* amorphous InGaZnO4 (cooled at 270 K/ps), O atom (bonded to 1 In, 1 Ga and 1 Zn; 2.75 Å from the defect) at interstitial H (charge -1; as H on metal; nearest metals Ga at 1.5 Å, Zn at 2.5 Å, In at 2.6 Å, Zn at 2.9 Å and In at 3.3 Å): HSE06 on r²SCAN geometries (remark: such values missed their lab check; a learned potential made the glass; usually not the lowest form at this charge) quadrupole coupling C_Q of ¹⁷O -6.06 MHz